Computed values

Sc3SbAs2Se3Te6, sheet; PW91 (remark: doubtful); electron affinity χ: 5.1 eV
ZrTiSi2 in Pmn21, (100) surface, 3.7 Å film; WC; work function Φ: 4.1 eV